DFT results

Within r2SCAN+rVV10, potassium cuprate(III) (Cmcm) is found to have a calculated least direct gap of 1.63 eV.
Within DFT (r2SCAN), potassium cyanate (P4mm) is found to have a net moment of 0.00 μB/atom.
Within DFT (r2SCAN), CuCo₄FeS₆ (C222) is found to have a density of 4.24 g/cm³, an energy above competing phases of 12 meV/atom and a cohesive energy of 4.27 eV/atom.
Within DFT (r2SCAN), SrHg (Pm3̄m) is found to have a density of 7.66 g/cm³, an energy above competing phases of -72 meV/atom, a cohesive energy of 1.71 eV/atom and a states at Fermi level of 0.62 per eV per atom.